DFT results

MgTiO3 in #155, ordered, space group R32, 12% unlike pairs
functional: DFT-HSE06
energy difference ΔE with respect to the R-3 arrangement having 25% dissimilar-atom pairs: 188.4 meV per atom

MgGeO3 in #146, ordered, space group R3, 62% unlike pairs
functional: DFT-PBEsol
energy difference ΔE with respect to the R-3 arrangement having 25% dissimilar-atom pairs: 110.6 meV per atom

ZnTiO3 in #148, ordered, space group R-3, 38% unlike pairs
functional: LAK
remark: doubtful: it includes the strain energy of another functional's geometry
energy difference ΔE with respect to the R-3 arrangement having 25% dissimilar-atom pairs: 33.80 meV per atom

Zr3PO in #161, ordered, space group R3, 100% unlike pairs
functional: SevenNet-l3i5 (machine-learned potential)
remark: doubtful: it relaxed to a cell whose proportions differ from the given one's by over 8%
energy difference ΔE with respect to the R-3 arrangement having 25% dissimilar-atom pairs: -8.764 meV per atom